Formula  Space group  Case  Functional  Computed band gap [eV]  measured
Sn3Pb3Si2  P3m1  -0.5% biaxial strain in the (0001) plane  MS1  0.00  -
ScNi$_4$In  Cmmm, orthorhombic  -  HSE03  0.00  -
CdZn$_4$S$_3$Te$_2$  Imm2, orthorhombic  -  HSE06  1.56  -
Nb$_5$Ga  Cmmm, orthorhombic  -  HSE06  0.00  -
Mo$_3$Cu$_2$  I4/mmm, tetragonal  -  HSE06  0.00  -
zinc-blende GaN  F-43m, cubic  biaxial ε$_∥$ = -1.6%, (001) plane  r2SCANh  2.89  unstrained GaN (cubic, F-43m): band gap = 3.23 eV (300 K)
In3Ga2P2Sb3  R3m  +1% uniaxial strain along [0001], other dimensions held  optB88-vdW  0.00  -
InAl$_2$N$_3$  P3m1, trigonal  biaxial ε$_∥$ = +0.75%, (10-10) plane  HISS  2.77  -
Ca$_2$SnS$_3$  C2/c, monoclinic  in the unit cell of Sr$_2$SnS$_3$  optB86b-vdW  2.12  -
Sc2TiSe4  Cmmm  on the lattice of Sc2HfSe4  PBEsol+DMFT  0.00  -
HfIn2Ga  I-4m2  on the lattice of HfIn2Al  HISS  0.00  -
ZrAuAl  P63/mmc  +1.5% uniaxial strain along [11-20]  HSE06  0.00  -